According to r2SCAN+rVV10, C10H8CdCl2N2 (space group C2/c) has a field gradient Vzz (N) of -7.58 ×10²¹ V/m², a field gradient's asymmetry (N) of 0.16, a quadrupole coupling size (N) of 3.75 MHz, a highest NQR line (N) of 2.96 MHz, a field gradient Vzz (Cd) of 7.84 ×10²¹ V/m² and a field gradient's asymmetry (Cd) of 0.42.